First-principles data

optB88-vdW on rev-vdW-DF2 geometries predicts that an ordered monolayer of C6H6O (R-OH → RO* + H*, R = phenyl, H* on a surface anion) on bare (001)-oriented monoclinic WO3 surface (remark: this kind of calculation missed its lab check; at one density or more, protons moved, so the layer isn't quite the equation's product) has a molecular surface concentration (1.84 or 3.69, whichever has the lower energy per molecule) of 3.69 molecules/nm².

DFT-PBEsol predicts that the band of the bend of OH bonded to Ga and In (the higher in wavenumber of 2 such; one mode per cell) at the reacting site before the step O-GaMe2* + H2O → O-GaMe(OH)* + CH4 (earlier: GaMe3 binds at O-H and loses Me as CH4) on amorphous InGaZnO4 with 6.9 OH/nm² (in-plane cell area of 1.2 nm²) (remark: not checked against measurements; one small patch, and a learned potential made the glass; noisy force constants; rough, from few k-points) has an in-plane infrared intensity I_x + I_y per cell of 110 km/mol.

DD-r2SCAN gives Cl on C's site next to a vacancy of Si in 4H-SiC (P63mc) (on the hexagonal site of C and the quasi-cubic site of Si, net spin 1 μB at charge 0 and 0 μB at charge -1) (remark: such values missed their lab check) a luminescence band width at 0 K for capture of an electron by the defect with charge 0 of 0.42 eV and a spectral width of the emission at T = 0 K (h⁺ capture, initial q = -1) of 0.38 eV.

ωB97M-V/C-PCM//B3LYP-D4 gives Si–O bond scission in Si(OH)2F-OSi(OH)3, a molecular model of SiO2, via acidic hydrolysis with H3O⁺ in water (extra explicit waters: 2, etchant: 1 M, mechanism: associative) (remark: this method missed its lab check; in ωB97M-V/SMD it lies below a neighboring minimum, so is no barrier from that side; probably too high, as the hydronium must stay beside the bond) a free energy of the third transition state (Si-O bond breaking with hydrogen transfer) with respect to the isolated reactants at 25 °C of 71.8 kJ mol⁻¹.